First-principles data

rev-vdW-DF2 predicts that GaAl2In9Se12 (P31m, #157) (remark: doubtful: it includes the strain energy of another functional's geometry) has an excess enthalpy over a mechanical mixture of P3m1 In3GaSe4 and P3m1 In3AlSe4 of -1.679 meV atom⁻¹.